First-principles data

the gas-phase ligand exchange TaBr5 + SiH(CH3)3 → TaHBr4 + SiBr(CH3)3 was studied in ωB97M-V//ωB97X-D3(BJ), where its Eckart κ(T) for the highest transition state at T = 100 °C equals 1, its Eckart κ(T) for the highest transition state at T = 200 °C equals 1, its Eckart κ(T) for the highest transition state at T = 300 °C equals 1 and its Eckart κ(T) for the highest transition state at T = 400 °C equals 1.